Computed values

monoclinic hafnium dioxide in P21/c, point defect Nb_Hf, q = +1, w/o free-carrier scattering, directional avg. by HSE06 (partly with r2SCAN force constants) + T-matrix and Boltzmann transport (remark: the same calculation in r2SCAN missed its lab check on dopants that give free carriers; the defect's scattering is probably a little low; the host's anharmonic force constants fit less well than usual) -> defect density threshold for 10% suppression of κph at T = 300 K 2.4e+20 cm^-3
reaction Ru(tmm)(CO)3* → Ru(CO)3* + tmm* on Ru(0001) precovered with 7.5 H per nm², 1.59 nm² cell, tmm: trimethylenemethane by harmonic transition-state theory on r2SCAN+rVV10//rev-vdW-DF2 (remark: the same calculation in rev-vdW-DF2 missed its lab check on clean surfaces' barriers; an adsorbed state may be short-lived; DFT didn't follow the whole path; may be too fast, as any rise to the separated fragments isn't counted) -> log10(kf/s⁻¹) at 200 °C 8.2, log10(kf/s⁻¹) at 300 °C 8.9, log10(kf/s⁻¹) at 400 °C 9.5
thermal ALD growth of Mo on Mo(110) with Mo((CH3)3CN)2Cl2 in the first half-cycle and CH3CH(CH3)OH in the second, doses: 10 Pa for 2 s then 100 Pa for 10 s, with 5 s purges by a mean-field microkinetic model on RPBE//rev-vdW-DF2 (worse than guessing on published processes) (remark: this model missed its lab check; the model has no sink for the precursor's carbon, so any that stays limits growth; no growth of Mo, with solid C favoured; that may be false, as this functional puts deposition too far uphill) -> net areal density of Mo atoms added per cycle at 100 °C 0.00 atoms/nm², net areal density of Mo atoms added per cycle at 200 °C 0.00 atoms/nm²
amorphous SiO2 with 4.1 OH per nm², etch step (*O)2SiF2 + HF(g) → (*O)SiF3 + *OH (HF breaking the Si-O back bond; once the site has reacted with 1 HF), at a site where one Si atom starts bonded to F at 1.57, F at 1.57, O at 1.61, O at 1.61 Å, 1.45 nm² cell by r2SCAN+rVV10 (remark: not checked against measurements; one patch of a glass that a learned potential made; one site of one small amorphous model; the surface is metastable, as it has a lower form) -> adsorption energy E_ads prior to reaction, with negative values for exothermic adsorption -0.76 eV, reaction energy relative to the separated reactants -0.60 eV, ΔE (separated reactants → product, best site) -0.66 eV
amorphous mixed oxide of indium, gallium and zinc in the atomic proportions 2:1:2, 91 O atoms, no defects, quench #2 by DFT-r2SCAN (remark: not checked against measurements; a learned potential made the glass) -> O 1s XPS binding energy shift from the all-O average (initial-state approximation, mean of the 4 sites bonded to 1 Ga and 2 Zn) -0.28 eV, O 1s XPS binding energy shift from the all-O average (initial-state approximation, mean of the 5 sites bonded to 2 In and 1 Ga) -0.19 eV, average initial-state O 1s XPS chemical shift from the overall mean binding energy for the 13 atoms coordinated to 2 In, 1 Ga and 1 Zn 0.11 eV, O 1s XPS binding energy shift from the all-O average (initial-state approximation, mean of the 12 sites bonded to 2 In and 2 Zn) 0.02 eV, initial-state contribution to the oxygen 1s binding-energy shift, averaged over the 3 atoms bonded to 3 In and referenced to the average of all oxygen atoms -0.47 eV, O 1s XPS binding energy shift from the all-O average (initial-state approximation, mean of the 4 sites bonded to 3 In and 1 Ga) 0.15 eV
bare W(110), ordered monolayer of the carboxylic acid C3H6O2 (R-COOH → RCOO* + ½ H2, R = ethyl), 4.72 molecules per nm², 1 per cell by rev-vdW-DF2 (remark: this kind of calculation missed its lab check) -> d_SAM (top uncoated-surface atom to top adsorbate atom, excl. H) 4.3 angstrom
MgCp2 adsorbed on bare Ge(100), with buckled dimers (p(2×2)), coverage 0.78 per nm², intact by r2SCAN+rVV10 (remark: this method missed its lab check; partly dissociated, with a bond stretched by over 18%) -> adsorption energy E_ads (negative = exothermic) -1.37 eV
B2 ScCu in Pm-3m by DFT-PBEsol (remark: not checked against measurements) -> ballistic-limit conductance per cross-sectional area, current crossing the (001) plane 0.713 ×10¹⁵ S/m², ballistic-limit conductance per cross-sectional area, current crossing the (110) plane 0.789 ×10¹⁵ S/m², ballistic-limit conductance per cross-sectional area, current crossing the (111) plane 0.812 ×10¹⁵ S/m², orientation-averaged ballistic conductance per unit area 0.788 ×10¹⁵ S/m²
gas-phase reaction Mg(acac)2(OH2) → Mg(acac)2 + H2O, acac: acetylacetonato by a collision-limit estimate on ωB97M-V//PBE0-D3(BJ) (remark: not checked against measurements) -> upper-limit estimate of log10(k∞ / s⁻¹) at T = 200 °C 11.6, upper-limit estimate of log10(k∞ / s⁻¹) at T = 300 °C 12.4, upper-limit estimate of log10(k∞ / s⁻¹) at T = 400 °C 12.9
rock-salt yttrium monosulphide by r2SCAN + SOC (remark: not checked against measurements) -> resistivity–mean free path product, constant-λ approximation 10.0 ×10⁻¹⁶ Ω m²
a-Ga2O3, Ga atom (neighbours O at 1.85, 1.87 and 1.91 Å; nearest metal Ga at 2.93 Å; 1.68 Å from the defect) with the most spin in its sphere at an O vacancy (charge +1; the missing O was bonded to 3 Ga; nearest metals Ga at 1.7 Å, Ga at 2.1 Å, Ga at 2.4 Å, Ga at 2.6 Å and Ga at 3.3 Å) by LAK on r2SCAN geometries (remark: a learned potential made the glass; this form is never the stable one in HSE06) -> Ns↑ − Ns↓ in the atom's PAW sphere 0.152 electrons, α minus β p-electron population in the atom's PAW sphere 0.126 electrons, on-site d spin population (PAW sphere) 0.002 electrons
gallium mononitride, (Sc_Ga + V_Ga) complex, net spin moment: 2 μB for charge +1, 3 μB for charge 0 by DD-r2SCAN (remark: may be a broken-symmetry spin state; the spin is unsure; the pair isn't bound at some charges) -> generalized coordinate change ΔQ, charge states +1/0 1.66 amu^½ Å, largest atom displacement on changing charge state, +1/0 0.15 angstrom
a single Cu adatom on Cu(100) with In in a quarter of its top layer by transition-state theory on PBEsol with r2SCAN+rVV10's prefactor (remark: not checked against measurements; the adatom is metastable, as it's lower once it enters or rearranges the surface; the added element's arrangement is assumed; the prefactor is assumed, and may be tenfold off) -> single-path rate of place exchange between adatom and surface atom at 25 °C 5.3e+07 s⁻¹, single-path rate of place exchange between adatom and surface atom at 100 °C 5.5e+08 s⁻¹, single-path rate of place exchange between adatom and surface atom at 250 °C 7.9e+09 s⁻¹, single-path rate of place exchange between adatom and surface atom at 400 °C 3.5e+10 s⁻¹
titanium aluminum carbide (Ti2AlC) in P63/mmc, point defect B_i, B in its ground-state site, adjacent to 3 Al, reference state: alpha-rhombohedral boron by PBEsol on rescaled r2SCAN geometries (remark: not checked against measurements) -> heat of solution without zero-point correction 0.29 eV
aluminium nitride, point defect C_i, charge -2, atom: Al with 1 C at 1.80 Å and 3 N at 1.89 to 1.92 Å, 1.8 Å from the defect by HSE06 ΔSCF on r2SCAN geometries (remark: such values missed their lab check, which had only other elements) -> EB(Al 2p) − EB(Al 2p, perfect crystal) -2.26 eV
Si4O5N2/Si(001), N dangling bond (backed by two Si) with S in place of the N (charge 0; 4.8 Å into the amorphous Si4O5N2 from the interface; nearest its centre are S at 0.0 Å, Si at 2.1 Å and Si at 2.1 Å) in a stack by PBEsol on HSE06 geometries (remark: atoms' shifts narrowly missed their lab check; one small model of the interface) -> change in initial-state N 1s binding energy caused by the defect at one atom 3.2 Å from its centre 0.16 eV, initial-state O 1s core-level shift (CLS) in binding energy due to the defect for a single atom at 3.2 Å from its centre (lower in value of 2 inequivalent sites there) -0.16 eV, initial-state ΔBE(O 1s) due to the defect (single atom, higher ΔBE of 2 site types 3.2 Å from defect center) 0.16 eV, change in initial-state Si 2p binding energy caused by the defect at one atom 3.4 Å from its centre -0.04 eV, change in initial-state O 1s binding energy caused by the defect at one atom 3.5 Å from its centre 0.02 eV, change in initial-state O 1s binding energy caused by the defect at one atom 3.6 Å from its centre -0.01 eV